Simulation summary

Compound	System	Functional	Remark	Result
interstitial H in amorphous In-Ga-Zn oxide (In:Ga:Zn = 1:3:2)	168-atom sample no. 2	HISS	a learned potential made the glass; the activation energy is too high, to judge by measurements	effective long-range hopping barrier with the deepest site as energy zero, charge +1 1.45 eV
a-InGaZnO4 (cooling rate 3 K/ps)	Zn atom (bonded to 4 O; 2.75 Å from the defect) at interstitial H (charge +1; as a hydroxyl; nearest metals Ga at 2.5 Å, Zn at 2.7 Å, Zn at 2.7 Å, In at 2.8 Å and Zn at 2.8 Å)	DFT-r2SCAN	such values missed their lab check; a learned potential made the glass	C_Q(⁶⁷Zn) -18.5 MHz; EFG asymmetry parameter η 0.52